formula & symmetry & system & functional & result \\
\hline
tetragonal Ga3AlP4 & I-42m & - & DFT-r2SCAN & E_f -0.58 eV/atom \\
trigonal Rb2NbF6 & P-3m1 & (01-11) surface plane, outermost layer 2 F, subsurface F & DFT-r2SCAN & height of occupied surface states above the valence-band maximum (VBM) 0.13 eV; direction-averaged surface stress (tensile positive) 0.3 N/m \\